Within r²SCAN, pectolite (NaCa2Si3O8(OH)) is found to have a mean Bader charge on sodium atoms of 0.89 e, a mean Bader charge on calcium atoms of 1.63 e, a mean Bader charge on hydrogen atoms of 0.65 e, a mean Bader charge on silicon atoms of 3.32 e and a mean Bader charge on oxygen atoms of -1.64 e. Within r²SCAN, BiIn2SbO8 [Cmmm] is found to have a conduction-band effective mass along a of 0.16 mₑ, an electron mass parallel to the c-axis of 0.17 mₑ and a m_e* along b of 0.21 mₑ.